{"compound": "ordered Sn0.4Ge0.6Se0.4Te0.6", "space_group": "R3m, No. 160", "system": "(11-20) surface plane, thickness t = 4.2 Å", "method": "r2SCAN meta-GGA", "ionization energy [eV]": 5.0}
{"compound": "MnO2", "space_group": "Fd-3m", "system": "(001) surface, 6.0 Å film", "method": "DFT (PBEsol)", "remark": "not the ground state", "magnetic moment [μB/atom]": 1.0}
{"compound": "BaZn2AlGe", "space_group": "C2, No. 5", "method": "r2SCAN meta-GGA", "lattice parameter along the a axis [Å]": 6.218, "unit cell dimension b [Å]": 11.29, "c-axis lattice parameter [Å]": 4.339, "crystal density [g/cc]": 5.595, "average nearest-neighbour interatomic distance [Å]": 2.768, "mean Zn–neighbor distance (4 nearest neighbors) [Å]": 2.629}
{"compound": "LaSc5Zn4", "space_group": "P4/mmm, No. 123", "system": "(110) surface plane, thickness t = 9.4 Å", "method": "DFT-LDA", "remark": "doubtful: it includes the strain energy of another functional's geometry", "γ_surf [J/m^2]": 1.4}
{"compound": "Rh3NiGa2", "space_group": "P4/mmm, No. 123", "method": "PET-OMat-S (machine-learned potential)", "volume [A^3/atom]": 14}
{"compound": "RuO2", "space_group": "P42/mnm", "system": "Re substituting for Ru, 1 in 8", "method": "r2SCAN-L", "remark": "doubtful: the cells may be in different spin or electronic states, so their differences needn't come from the stated change", "average DOS within approximately ±0.4 eV of the Fermi level [states/eV per atom]": 0.602, "degree of spin polarisation around EF [%]": 3.10, "total magnetization of the cell [μ_B]": 0.821, "largest on-site spin moment [μ_B]": 0.933}
{"compound": "La4Cu2O", "space_group": "I4/mmm, No. 139", "method": "vdW-DF2", "computed VBM–CBM gap [eV]": 0.0}
{"compound": "AlB2-type YB2", "space_group": "P6/mmm, No. 191", "system": "(10-11) surface plane, thickness t = 11.4 Å", "method": "HSE06 hybrid DFT", "remark": "doubtful: it includes the strain energy of another functional's geometry", "γ_surf [J/m^2]": 1.9}
{"compound": "Ru2CoNi2Al5", "space_group": "P4mm, No. 99", "method": "DFT-LDA", "average DOS within approximately ±0.2 eV of the Fermi level [states/eV per atom]": 0.395}
{"compound": "ordered ZrIn0.5Al0.5", "space_group": "Pmmm, No. 47", "method": "PBEsol+SOC", "average DOS within approximately ±0.2 eV of the Fermi level [states/eV per atom]": 0.761, "average vF [10⁵ m/s]": 3.932}
{"compound": "Ta3Al2C", "space_group": "P4132, No. 213", "system": "substitutional O impurity at the C site, 1 of 4 replaced", "method": "r2SCAN meta-GGA", "computed occupied-unoccupied gap [eV]": 0.000}
{"compound": "Mg3Y3PdAuCu", "space_group": "P3, No. 143", "system": "neutral missing Y atom, 27-atom simulation cell", "method": "r2SCAN meta-GGA", "avg. 1NN radial relaxation around the defect (+ outward, − inward) [Å]": -0.057, "largest displacement magnitude among host-lattice atoms [Å]": 0.382}
{"compound": "MgSc5Pt4", "space_group": "P4/mmm", "system": "neutral Mg-on-Sc antisite (site 1 of 3), 40-atom cell", "method": "r2SCAN meta-GGA", "average DOS within approximately ±0.4 eV of the Fermi level [states/eV per atom]": 0.634}
{"compound": "Ge3Si", "space_group": "P3m1", "system": "N substituting for Si (site 1 of 4), 1 in 12", "method": "DFT (PBEsol)", "energy of substitution [eV]": 1.7}
{"compound": "Cs2CdNiF6", "space_group": "Fm-3m", "method": "HSE06 hybrid DFT", "remark": "not the ground state", "ΔHf [eV per atom]": -2.6}
{"compound": "ZrPt7Ge2", "space_group": "I4/mmm, No. 139", "system": "(100) surface plane, thickness t = 6.0 Å", "method": "mBEEF", "average DOS within approximately ±0.2 eV of the Fermi level [states/eV per atom]": 0.506}
{"compound": "Y4SnC2Bi", "space_group": "P-6m2, No. 187", "system": "(11-20) surface plane, thickness t = 9.0 Å", "method": "DFT (PBEsol)", "electron work function [eV]": 2.8}
{"compound": "Mo2Ru2CN", "space_group": "Pm, No. 6", "system": "neutral missing Ru atom (next to 1 C and 2 N), 36-atom simulation cell", "method": "r2SCAN+SOC", "average DOS within approximately ±0.4 eV of the Fermi level [states/eV per atom]": 0.590}
{"compound": "MnPS3", "space_group": "C2/m", "system": "Sn substituting for Mn, 1 in 6", "method": "rev-vdW-DF2", "energy of substitution [eV]": 0.8}
{"compound": "ordered InTe0.375Se0.5S0.125", "space_group": "P3m1, No. 156", "system": "neutral S-on-Te antisite defect (site 2 of 3), 48-atom host supercell, chemical potentials taken from the elemental phases", "method": "r2SCAN+D3(BJ)", "E_f [eV]": -0.8}
{"compound": "ordered BaZnSi0.5Sn0.5", "space_group": "P-6m2, No. 187", "method": "r2SCAN+SOC", "remark": "doubtful: it includes the strain energy of another functional's geometry", "ΔHf [eV per atom]": -0.5}
{"compound": "Hf2PbC MAX phase", "system": "substitutional N impurity at the C site, 1 of 8 replaced", "method": "r2SCAN+SOC", "average DOS within approximately ±0.4 eV of the Fermi level [states/eV per atom]": 0.371}
{"compound": "MoRu6", "space_group": "C2/m", "system": "(100) surface, 8.4 Å film", "method": "WC", "electron work function [eV]": 4.2}
{"compound": "LaSc3Al8", "space_group": "Cm, No. 8", "system": "neutral La-on-Sc antisite defect (next to 12 Al and 4 Sc), 36-atom simulation cell", "method": "r2SCAN-L", "average DOS within approximately ±0.4 eV of the Fermi level [states/eV per atom]": 0.570}